DFT results

Q: What does HSE06 give for the complex formed by a C-for-N substitution and a C-for-N substitution in wurtzite aluminum nitride (charge +1, spin 1/2, about Cs symmetry, nucleus: N with 4 Al at 1.88 to 1.90 Å, 3.23 Å from the atom with the most spin, mean of 2 alike) (remark: this charge is never the stable one)?
A: The net p spin on the atom (in its PAW sphere) is 0.014 electrons.

Q: What does HSE06 give for the complex formed by a Zn-for-Al substitution and a Si-for-Al substitution in α-alumina [R-3c] (charge -1, spin 1/2, about C1 symmetry, nucleus: O with 3 Al at 1.80 to 1.92 Å, 2.32 Å from the atom with the most spin) (remark: this charge is never the stable one)?
A: The net p spin on the atom (in its PAW sphere) is 0.050 electrons.

Q: What does HSE06 give for the complex formed by interstitial K and an Al-for-Si substitution in α-quartz silica [P3_221] (charge +1, spin 1/2, about C1 symmetry, nucleus: O with 1 Si at 1.67 Å and 1 Al at 1.79 Å, with the most spin) (remark: HSE06, which gave the structure, may spread the hole too far)?
A: The net p spin on the atom (in its PAW sphere) is 0.482 electrons.

Q: What does HSE06 give for a Ta-for-Hf substitution in hafnium oxide [Pca2_1] (charge 0, spin 1/2, about C1 symmetry, nucleus: O with 2 Hf at 2.04 to 2.15 Å and 1 Ta at 2.10 Å, 2.1 Å from the atom with the most spin) (remark: the electron may be partly the host's own)?
A: The net p spin on the atom (in its PAW sphere) is -0.002 electrons.

Q: What does HSE06 give for a Sc-for-Zr substitution in monoclinic zirconia [P2_1/c] (charge 0, spin 1/2, about C1 symmetry, nucleus: O with 2 Zr at 2.17 to 2.26 Å and 1 Sc at 2.20 Å, with the most spin) (remark: a lower, rearranged state exists)?
A: The net p spin on the atom (in its PAW sphere) is 0.669 electrons.

Q: What does HSE06 give for the complex formed by a Li-for-Ga substitution and an Al-for-Ga substitution in β-gallium oxide (charge 0, spin 1, on the Ga site with 4 O at a mean 1.84 Å and the Ga site with 6 O at a mean 2.00 Å, about C1 symmetry, nucleus: Li with 4 O at 1.84 to 1.98 Å, part of the defect, 1.96 Å from the atom with the most spin)?
A: The net p spin on the atom (in its PAW sphere) is -0.002 electrons.

Task: estimate the HSE06 result for a N antisite on the B site in c-boron nitride (charge +1, spin 1/2, about C3v symmetry, nucleus: N with 3 N at 1.46 Å, part of the defect, 2.03 Å from the atom with the most spin).
Answer: net p spin on the atom (in its PAW sphere) 0.231 electrons

Task: estimate the HSE06 result for the complex formed by a N-for-O substitution and a N-for-O substitution in α-quartz germanium dioxide [P3_121] (charge -1, spin 1/2, about C1 symmetry, nucleus: N with 2 Ge at 1.81 Å, part of the defect and with the most spin) (remark: this charge is never the stable one).
Answer: net p spin on the atom (in its PAW sphere) 0.546 electrons

Task: estimate the HSE06 result for a Cu-for-Y substitution in cubic yttrium oxide (charge +2, spin 1, on the Y site with 6 O at a mean 2.28 Å, about C1 symmetry, nucleus: O with 1 Cu at 1.89 Å and 3 Y at 2.35 to 2.77 Å, 3.0 Å from the atom with the most spin) (remark: a lower, rearranged state exists).
Answer: net p spin on the atom (in its PAW sphere) 0.034 electrons

Q: What does HSE06 give for the complex formed by a F-for-O substitution and a B-for-Si substitution in hafnium silicate [I4_1/amd] (charge -1, spin 1/2, about Cs symmetry, nucleus: O with 1 B at 1.44 Å and 2 Hf at 2.13 to 2.24 Å, 1.44 Å from the atom with the most spin) (remark: this charge is never the stable one)?
A: The net p spin on the atom (in its PAW sphere) is 0.020 electrons.

Q: What does HSE06 give for Si on N's site next to Si on N's site in beta-Si3N4 [P63/m] (charge +1, spin 1/2, on the N site with 3 Si at a mean 1.73 Å and the N site with 3 Si at a mean 1.73 Å, about C3 symmetry, nucleus: N with 3 Si at 1.78 Å, 2.94 Å from the atom with the most spin) (remark: this charge is never the stable one)?
A: The net p spin on the atom (in its PAW sphere) is 0.037 electrons.

Q: What does HSE06 give for Si on Hf's site next to Ta on Hf's site in HfZrO4 [Pc] (polar orthorhombic phase, Hf and Zr in alternate (001) planes, charge 0, spin 1/2, about C1 symmetry, nucleus: O with 1 Ta at 2.06 Å, 1 Hf at 2.12 Å and 1 Zr at 2.13 Å, 2.06 Å from the atom with the most spin) (remark: this charge is never the stable one)?
A: The net p spin on the atom (in its PAW sphere) is 0.002 electrons.

Q: What does HSE06 give for Ga on Ti's site next to a vacancy of O in rutile TiO2 [P42/mnm] (charge +2, spin 1/2, about C1 symmetry, nucleus: O with 3 Ti at 1.90 to 2.01 Å, 2.77 Å from the atom with the most spin, mean of 2 alike)?
A: The net p spin on the atom (in its PAW sphere) is 0.019 electrons.